Simulation summary

Task: estimate the DFT (r2SCAN) result for MoTaN in P4/nmm (on the lattice of ZrTaN).
Answer: density of states within about 0.2 eV of the Fermi level 0.608 states/eV per atom, Drude plasma energy (mean over directions) 4.586 eV, Drude plasma energy (in the basal plane) 4.736 eV, Drude plasma energy (along c) 4.271 eV, resistivity times mean free path, ρλ (mean over directions) 10.80 10⁻¹⁶ Ω m² and resistivity times mean free path, ρλ (in the basal plane) 9.951 10⁻¹⁶ Ω m²

Q: What does SevenNet-l3i5 (machine-learned potential) give for BaSr5Mg2Ag4 in #139?
A: The volume is 34.3 Å³/atom.

Q: What does DFT (PBEsol) give for MgLaNi2P2 in #164?
A: The elastic constant C33 is 138.5 GPa, the elastic constant C44 is 70.25 GPa, the Poisson's ratio (Hill average) is 0.285, the longitudinal speed of sound in a polycrystal is 5.836 km/s, the transverse speed of sound in a polycrystal is 3.199 km/s and the elastic Debye temperature is 425.2 K.

Q: What does DFT (PBEsol) give for Rb2LiBi in #63?
A: The elastic Debye temperature is 124.3 K.

Q: What does N12 give for MgGeBi2 in I-42d?
A: The formation energy is 0.20 eV/atom.

Task: estimate the MACE-MPA-0 (machine-learned potential) result for CoNi5 in #123 (+0.8% uniaxial strain along [110]).
Answer: lowest optical phonon at the zone centre (negative if imaginary) 109.6 cm⁻¹

Task: estimate the hybrid DFT (HSE06) result for Cu2PbGeCl6 in #148.
Answer: lowest optical phonon at the zone centre (negative if imaginary) -45.14 cm⁻¹

Q: What does optB86b-vdW give for In7P2As3Sb2 in #160 (remark: doubtful: it includes the strain energy of another functional's geometry)?
A: The formation energy is -0.11 eV/atom.

Task: estimate the RPA@PBEsol result for Heusler MnCo2Sb in #225 (remark: doubtful: it includes the strain energy of another functional's geometry).
Answer: formation energy -0.14 eV/atom

Task: estimate the DFT (r2SCAN) result for V3Al in #123 (-0.8% biaxial strain in the (100) plane).
Answer: volume 13.6 Å³/atom

Task: estimate the DFT (PBEsol) result for Ca2AuGa3 in #8 (-2.4% uniaxial strain along [001]).
Answer: lowest optical phonon at the zone centre (negative if imaginary) 77.26 cm⁻¹

Task: estimate the DFT (PBEsol) result for GaAl5As6 in P3m1.
Answer: volume 22.8 Å³/atom